crystal  symmetry  functional  theoretical density [g/cm3]  energy above the lowest-energy combination of other phases [meV per atom]  energy of cohesion [eV/atom]
orthorhombic CsInSb4  Pnma  r2SCAN+rVV10  5.38  -17  2.76
monoclinic ordered Sc0.125Al0.875N  Cm  r²SCAN  3.30  84  5.83